Simulation summary

When ZrIrSi (space group No. 62) is calculated with vdW-DF2, the density of states within about 0.4 eV of the Fermi level is 0.593 states/eV per atom.
We ran PET-MAD-S 1.6 (machine-learned potential) on Pb3CdSnTe5 (space group No. 160) (R3m order with 7% unlike pairs) and found that its energy relative to the R3m order with 29% unlike pairs is 2.131 meV/atom.